Within r²SCAN + spin-orbit coupling, AlSiSe (#166) is found to have a undoped Seebeck coefficient (a, 900 K) of -341 μV/K and a undoped Seebeck coefficient (c, 900 K) of 357 μV/K.

Within r²SCAN + spin-orbit coupling, Hg3TeSe2 (#9) (remark: The undoped crystal's own electrons and holes change the coefficient by 10 μV/K or more up to 10¹⁹ per cm³ at 300 K, up to 10²⁰ at 600 K and up to 10²⁰ at 900 K, and the second set's often at heavier doping and lower temperature too. Those values, of which some even have their sign reversed, hang on the gap, and on giving electrons and holes the same relaxation time. r2SCAN can close a real gap. HSE06 gives these bands a gap of 0.01 eV) is found to have a undoped Seebeck coefficient (third, 300 K) of -64 μV/K, a undoped Seebeck coefficient (third, 600 K) of -58 μV/K and a undoped Seebeck coefficient (third, 900 K) of -53 μV/K.